Simulation summary

Formula	Space group	Method	Formation energy [eV/atom]
SrMg2Ge	No. 63	DFT (r2SCAN)	-0.42
SbBSeS3	No. 2	r²SCAN+rVV10	-0.30